According to HSE, Zn-site Sn adjacent to a Zn-site vacancy in ZnO (most stable geometry for each charge state) (remark: not checked against measurements) has a relaxation volume (charge +2, Fermi level at the valence band top) of 12.9 Å³, a relaxation volume (charge +2, Fermi level at the conduction band bottom) of 18.1 Å³, a slope of the formation energy with tensile biaxial strain in the (001) plane (charge +2, Fermi level at the valence band top) of -218 meV/%, a slope of the formation energy with tensile strain under uniaxial stress along [100] (charge +2, Fermi level at the valence band top, minimum over orientations) of -64 meV/% and a slope of the formation energy with tensile strain under uniaxial stress along [100] (charge +2, Fermi level at the valence band top, maximum over orientations) of -60 meV/%.
At the r²SCAN level, O trapped at a vacancy of N in Ti2CN [I41/amd] (O next to 6 Ti) (remark: rough, from a coarse k-mesh) shows a relaxation volume of 0.8 Å³.
According to DD-r²SCAN, Al on a lattice site adjacent to Pt on a lattice site in Si (most stable geometry for each charge state) has a relaxation volume (charge +1, Fermi level at the valence band top) of 3.5 Å³, a relaxation volume (charge +1, Fermi level at the conduction band bottom) of 0.8 Å³, a slope of the formation energy with tensile biaxial strain in the (001) plane (charge +1, Fermi level at the valence band top) of -27 meV/%, a slope of the formation energy with tensile strain under uniaxial stress along [110] (charge +1, Fermi level at the valence band top, minimum over orientations) of -21 meV/% and a slope of the formation energy with tensile strain under uniaxial stress along [110] (charge +1, Fermi level at the valence band top, maximum over orientations) of -4 meV/%.
At the HSE level, Zn-site Sn in ZnTe (most stable geometry for each charge state) (remark: not checked against measurements) shows a relaxation volume (charge +2, Fermi level at the valence band top) of 25.5 Å³, a relaxation volume (charge +2, Fermi level at the conduction band bottom) of 60.5 Å³, a slope of the formation energy with tensile biaxial strain in the (001) plane (charge +2, Fermi level at the valence band top) of -70 meV/% and a slope of the formation energy with tensile strain under uniaxial stress along [110] (charge +2, Fermi level at the valence band top) of -35 meV/%.
At the HSE level, Si-site Ge adjacent to a N-site vacancy in β-Si3N4 (most stable geometry for each charge state) (remark: not checked against measurements) shows a relaxation volume (charge +1, Fermi level at the valence band top) of 1.8 Å³, a relaxation volume (charge +1, Fermi level at the conduction band bottom) of 4.0 Å³, a slope of the formation energy with tensile biaxial strain in the (001) plane (charge +1, Fermi level at the valence band top) of -195 meV/%, a slope of the formation energy with tensile strain under uniaxial stress along [100] (charge +1, Fermi level at the valence band top, minimum over orientations) of -124 meV/% and a slope of the formation energy with tensile strain under uniaxial stress along [100] (charge +1, Fermi level at the valence band top, maximum over orientations) of 40 meV/%.
At the r²SCAN level, Cu on Ga's site next to Si on Ga's site in zinc-blende GaAs [F-43m] (in its lowest form at each charge) shows a relaxation volume (charge 0) of -8.7 Å³, a slope of the formation energy with tensile biaxial strain in the (001) plane (charge 0, minimum over orientations) of 32 meV/%, a slope of the formation energy with tensile biaxial strain in the (001) plane (charge 0, maximum over orientations) of 71 meV/%, a slope of the formation energy with tensile strain under uniaxial stress along [110] (charge 0, minimum over orientations) of 2 meV/% and a slope of the formation energy with tensile strain under uniaxial stress along [110] (charge 0, maximum over orientations) of 67 meV/%.
At the DD-r²SCAN level, O on C's site next to a vacancy of C in C [Fd-3m] (in its lowest form at each charge) shows a relaxation volume (charge +1, Fermi level at the valence band top) of 1.0 Å³, a relaxation volume (charge +1, Fermi level at the conduction band bottom) of 1.8 Å³, a slope of the formation energy with tensile biaxial strain in the (001) plane (charge +1, Fermi level at the valence band top, minimum over orientations) of -95 meV/%, a slope of the formation energy with tensile biaxial strain in the (001) plane (charge +1, Fermi level at the valence band top, maximum over orientations) of -27 meV/%, a slope of the formation energy with tensile strain under uniaxial stress along [110] (charge +1, Fermi level at the valence band top, minimum over orientations) of -60 meV/% and a slope of the formation energy with tensile strain under uniaxial stress along [110] (charge +1, Fermi level at the valence band top, maximum over orientations) of 33 meV/%.
According to HSEsol, C on O's site next to interstitial Cu in alpha-quartz SiO2 [P3221] (in its lowest form at each charge) (remark: not checked against measurements) has a relaxation volume (charge -1, Fermi level at the valence band top) of 26.8 Å³, a relaxation volume (charge -1, Fermi level at the conduction band bottom) of 10.1 Å³, a slope of the formation energy with tensile biaxial strain in the (001) plane (charge -1, Fermi level at the valence band top) of -85 meV/%, a slope of the formation energy with tensile strain under uniaxial stress along [100] (charge -1, Fermi level at the valence band top, minimum over orientations) of -51 meV/% and a slope of the formation energy with tensile strain under uniaxial stress along [100] (charge -1, Fermi level at the valence band top, maximum over orientations) of -27 meV/%.
At the HSEsol level, Mg-site Al adjacent to a Mg-site vacancy in MgO (most stable geometry for each charge state) (remark: not checked against measurements) shows a relaxation volume (charge -1, Fermi level at the valence band top) of -2.3 Å³, a relaxation volume (charge -1, Fermi level at the conduction band bottom) of -12.4 Å³, a slope of the formation energy with tensile biaxial strain in the (001) plane (charge -1, Fermi level at the valence band top, minimum over orientations) of 29 meV/%, a slope of the formation energy with tensile biaxial strain in the (001) plane (charge -1, Fermi level at the valence band top, maximum over orientations) of 44 meV/%, a slope of the formation energy with tensile strain under uniaxial stress along [110] (charge -1, Fermi level at the valence band top, minimum over orientations) of 6 meV/% and a slope of the formation energy with tensile strain under uniaxial stress along [110] (charge -1, Fermi level at the valence band top, maximum over orientations) of 35 meV/%.
At the r²SCAN level, F at a vacancy trap on the Ti sublattice of TaTiN2 [I41/amd] (F adjacent to 6 N, 2 Ta, 1 Ti) (remark: the real crystal is probably full of vacancies, unlike this ideal one; rough, from a coarse k-mesh) shows a relaxation volume of 3.6 Å³.
According to DD-r²SCAN, Si-site Mg adjacent to a C-site vacancy in 4H-SiC (most stable geometry for each charge state) (remark: not checked against measurements) has a relaxation volume (charge -1, Fermi level at the valence band top) of 4.5 Å³, a relaxation volume (charge -1, Fermi level at the conduction band bottom) of 4.1 Å³, a slope of the formation energy with tensile biaxial strain in the (001) plane (charge -1, Fermi level at the valence band top) of 4 meV/%, a slope of the formation energy with tensile strain under uniaxial stress along [100] (charge -1, Fermi level at the valence band top, minimum over orientations) of -14 meV/% and a slope of the formation energy with tensile strain under uniaxial stress along [100] (charge -1, Fermi level at the valence band top, maximum over orientations) of 32 meV/%.
At the r²SCAN level, Ga-site Ti adjacent to Ga-site Zn in beta-Ga2O3 (most stable geometry for each charge state) (remark: not checked against measurements) shows a relaxation volume (charge +1, Fermi level at the valence band top) of 4.4 Å³ and a relaxation volume (charge +1, Fermi level at the conduction band bottom) of 11.6 Å³.
At the GGA-PBEsol level, Ca-site In adjacent to a Ca-site vacancy in fluorite CaF2 (at the energy minimum of the migration path) (remark: not checked against measurements) shows a relaxation volume (charge -1, Fermi level at the valence band top) of 6.0 Å³ and a relaxation volume (charge -1, Fermi level at the conduction band bottom) of -4.8 Å³.
At the HSE level, Hf-site Ta adjacent to a H interstitial defect in HfO2 [Pca21] (most stable geometry for each charge state) (remark: not checked against measurements) shows a relaxation volume (charge -1, Fermi level at the valence band top) of 2.3 Å³ and a relaxation volume (charge -1, Fermi level at the conduction band bottom) of 0.9 Å³.
At the r²SCAN level, B migration by the interstitial mechanism in V2AlC [P63/mmc] (at the highest saddle for diffusion in three dimensions, B next to 2 C and 2 V) (remark: rough, from a coarse k-mesh) shows a relaxation volume of 9.5 Å³.
According to HSE, antisite Si on the Hf sublattice adjacent to a H interstitial defect in hafnon (HfSiO4) (most stable geometry for each charge state) (remark: not checked against measurements) has a relaxation volume (charge -1, Fermi level at the valence band top) of 9.2 Å³, a relaxation volume (charge -1, Fermi level at the conduction band bottom) of 5.2 Å³, a slope of the formation energy with tensile biaxial strain in the (001) plane (charge -1, Fermi level at the valence band top) of -190 meV/%, a slope of the formation energy with tensile strain under uniaxial stress along [100] (charge -1, Fermi level at the valence band top, minimum over orientations) of -117 meV/% and a slope of the formation energy with tensile strain under uniaxial stress along [100] (charge -1, Fermi level at the valence band top, maximum over orientations) of -65 meV/%.